Simulation summary

AgZnBeAlTe4 [P222, orthorhombic] by HSE06 with spin-orbit coupling where it matters, at 300 K -> hole density-of-states effective mass (HSE06) 0.35 m_e
Cs2Ag [P-3m1, trigonal] by r²SCAN+rVV10 (remark: the magnetic order is undecided) -> maximum local magnetic moment 0.03 Bohr magnetons, magnetization 0.03 T, magnitude of the spin polarization at the Fermi level 3 %